Au3AgNi2 (space group P4/mmm, No. 123) by DFT-PBEsol (remark: without LO-TO splitting) => highest zone-center phonon 223 cm-1
Mg2Nb2Se7 (space group C2/m, No. 12) by SevenNet-0 (machine-learned potential) (remark: without LO-TO splitting) => highest zone-center phonon 316 cm-1
TiAu4 (space group I4/m, No. 87), +1.5% uniaxial deformation along [100], cell otherwise fixed by DFT-r2SCAN (remark: without LO-TO splitting) => highest zone-center phonon 197 cm-1
HfSiCSn (space group P3m1, No. 156), lattice fixed to that of GeSiCSn by DFT-r2SCAN (remark: without LO-TO splitting) => highest zone-center phonon 637 cm-1
In5Ga2P5As2 (space group R3m, No. 160) by PET-OMat-S (machine-learned potential) (remark: without LO-TO splitting) => highest zone-center phonon 342 cm-1
NbVRe2 (space group Fm-3m, No. 225) by DFT-PBEsol (remark: without LO-TO splitting) => highest zone-center phonon 264 cm-1
Sr3GaO (space group Pm-3m, No. 221) by SevenNet-l3i5 (machine-learned potential) (remark: without LO-TO splitting) => highest zone-center phonon 237 cm-1
VRuO4 (space group Cmmm, No. 65), lattice fixed to that of TaRuO4 by DFT-r2SCAN (remark: without LO-TO splitting) => highest zone-center phonon 570 cm-1
Hg3SeTe2 (space group I-4m2), -1.5% uniaxial strain along [100] by Stillinger-Weber (force field) (remark: without LO-TO splitting) => highest zone-center phonon 204 cm-1
BaSrTe2O6 (space group R-3) by MACE-MPA-0+D3(BJ) (machine-learned potential) (remark: without LO-TO splitting) => highest zone-center phonon 678 cm-1
GaAl4P5 (space group Imm2) by DFT-r2SCAN (remark: without LO-TO splitting) => highest zone-center phonon 455 cm-1
MgZnSSe (space group P-4m2, No. 115), +1% equibiaxial strain in (001) by DFT-r2SCAN (remark: without LO-TO splitting) => highest zone-center phonon 378 cm-1